With DFT-HSE06, we obtain for a fluorine–nitrogen defect pair (F_O–N_O) in monoclinic ZrO2 in P2_1/c, #14 (charge -1, spin 1/2, on the O site with 4 Zr at a mean 2.21 Å and the O site with 3 Zr at a mean 2.09 Å, about C1 symmetry, nucleus: Zr with 6 O at 2.10 to 2.30 Å and 1 F at 2.18 Å, with the most spin) (remark: not checked against measurements) a quadrupolar coupling constant of ⁹¹Zr of -19.5 MHz and an EFG asymmetry (V_xx − V_yy)/V_zz of 0.61.
Calculations on a fluorine–magnesium defect pair (F_O–Mg_Hf) in ordered Hf0.5Zr0.5O2 in Pc, #7 (polar orthorhombic phase, Hf and Zr in alternate (001) planes, charge 0, spin 1/2, on the O site with 1 Hf and 2 Zr at a mean 2.11 Å, about C1 symmetry, nucleus: Zr with 7 O at 2.01 to 2.27 Å, 2.27 Å from the atom with the most spin) with DD-PBE0 on HSE06 geometries (remark: this charge is never the stable one) yield a quadrupolar coupling constant of ⁹¹Zr of -34.4 MHz and an atomic spin population (Voronoi partitioning) of -0.010 electrons.